Calculated properties

Ru₃BiSb₅ (space group Pmn2₁, no. 31) by r²SCAN+rVV10 => density 9.54 g/cm³, energy above competing phases 15 meV/atom, cohesive energy 4.30 eV/atom
Hg₄Ti₂Te₃S (space group P3̄m1, no. 164) by DFT-r2SCAN => density 7.69 g/cm³, energy above competing phases 72 meV/atom, cohesive energy 2.65 eV/atom, states at Fermi level 0.30 per eV per atom
CoIr₂ (space group R3̄m, no. 166) by DFT-r2SCAN => density 18.45 g/cm³, energy above competing phases 46 meV/atom, cohesive energy 6.28 eV/atom, states at Fermi level 0.85 per eV per atom
Y4CoAu3Pb4 (space group P-43m) by DFT-r2SCAN => density 9.94 g/cm³, energy above competing phases 44 meV/atom, cohesive energy 4.25 eV/atom, states at Fermi level 0.17 per eV per atom
CoSi₂O₅ (space group C2/m, no. 12) by r²SCAN+U+rVV10 => density 2.79 g/cm³, energy above competing phases 92 meV/atom
TaAsO₄ (space group Pna2₁, no. 33) by DFT-r2SCAN => density 6.67 g/cm³, energy above competing phases 34 meV/atom, cohesive energy 6.00 eV/atom
Nb₆AlBi (space group Pmma, no. 51) by DFT-r2SCAN => density 8.38 g/cm³, cohesive energy 5.66 eV/atom, states at Fermi level 0.643 per eV per atom
ScNb₃O₆ (space group R3̄, no. 148) by DFT-r2SCAN => density 5.10 g/cm³, energy above competing phases 72 meV/atom, cohesive energy 6.91 eV/atom
BaCe₄O₆ (space group Cmcm, no. 63) by DFT-r2SCAN => density 7.07 g/cm³, energy above competing phases 62 meV/atom, cohesive energy 6.44 eV/atom, states at Fermi level 0.34 per eV per atom
Hf₂TeS₃ (space group R3̄m, no. 166) by r²SCAN+rVV10 => density 6.51 g/cm³, energy above competing phases 26 meV/atom, cohesive energy 5.76 eV/atom
B₁₅PN₁₆ (space group P3̄m1, no. 164) by HSE06+D3 => density 2.15 g/cm³, energy above competing phases 77 meV/atom
W₂O₃(PO₄)₂ (space group Pnma, no. 62) by r²SCAN+U => density 5.14 g/cm³, energy above competing phases 22 meV/atom
double perovskite Ba₂YNbO₆ by DFT-r2SCAN => density 6.06 g/cm³, energy above competing phases -68 meV/atom, cohesive energy 6.56 eV/atom; vs expt.: density = 6.11 g/cm³
Nd2Ir2O7 (space group Fd-3m) by DFT-PBEsol => density 9.44 g/cm³, energy above competing phases -1 meV/atom, states at Fermi level 0.54 per eV per atom
Ca₄Rh₃Cu₃Ga₂ (space group R3̄m, no. 166) by DFT-r2SCAN => density 6.20 g/cm³, cohesive energy 3.93 eV/atom, states at Fermi level 0.383 per eV per atom
Y₅Si₃N₉ (space group Cmce, no. 64) by DFT-r2SCAN => density 5.06 g/cm³, energy above competing phases 75 meV/atom, cohesive energy 6.20 eV/atom
CoAlO₃ (space group R3c, no. 161), NSP calculation by DFT-r2SCAN => density 5.24 g/cm³, cohesive energy 5.67 eV/atom
Fe₆CuAlC (space group F4̄3m, no. 216) by DFT-r2SCAN => density 7.12 g/cm³, energy above competing phases 151 meV/atom, cohesive energy 4.73 eV/atom, states at Fermi level 0.56 per eV per atom
anti-CdI2-type Ti₂O by DFT-PBEsol => density 5.20 g/cm³, states at Fermi level 0.35 per eV per atom; vs expt.: density = 5 g/cm³ (hexagonal, X-ray density)
Ca₂Zr₅N₈ (space group C2/m, no. 12) by DFT-r2SCAN => density 5.22 g/cm³, energy above competing phases 41 meV/atom, cohesive energy 6.47 eV/atom
LiCdInI₃Br (space group Pnma, no. 62) by DFT-r2SCAN => density 4.88 g/cm³, energy above competing phases 41 meV/atom, cohesive energy 2.37 eV/atom
NiAs-type PtSn (space group P6₃/mmc, no. 194), NSP calculation by DFT-r2SCAN => density 12.82 g/cm³, cohesive energy 5.04 eV/atom, states at Fermi level 0.344 per eV per atom; vs expt.: PtSn (niggliite, nickeline group, P63/mmc): density = 13.18 g/cm³
Li₅TlO₄ (space group P4₂/nmc, no. 137) by DFT-r2SCAN => density 4.91 g/cm³, energy above competing phases -24 meV/atom, cohesive energy 3.85 eV/atom
Ag₃(BF₄)Te (space group P4̄3m, no. 215) by r²SCAN+rVV10 => density 5.59 g/cm³, cohesive energy 4.08 eV/atom